Calculated properties

1. Cu₂InGaTe₄ (I-42m): r²SCAN (remark: doubtful: the gap is so narrow that the bands may be inverted) harmonic mean of the directional hole effective masses 0.131 m_e
2. KNaMnH₆ (F-43m): TASK (remark: doubtful) harmonic mean of the directional hole effective masses 1.970 m_e
3. α-tetrathiafulvalene (C6H4S4) (P21/c): r2SCAN+D3(BJ) harmonic mean of the directional hole effective masses 2.056 m_e
4. C₃₂H₂₆P₂O₄ (P-1): HSE06+D3(BJ) (remark: doubtful) harmonic mean of the directional hole effective masses 9.011 m_e
5. Cs₂TiWN₄ (I-4): WC harmonic mean of the directional hole effective masses 0.532 m_e
6. Ga₅N₃As₂ (C2): r2SCAN+D3(BJ)-ATM+SOC harmonic mean of the directional hole effective masses 0.239 m_e
7. LiCdBN₂ (I-4m2), lattice parameters set to LiMgBN₂ values: AM05+U harmonic mean of the directional hole effective masses 0.859 m_e, C11 133.4 GPa, C12 148.3 GPa, C13 147.3 GPa, C33 206.4 GPa
8. NaBrF₆ (R-3m): PBEsol harmonic mean of the directional hole effective masses 1.635 m_e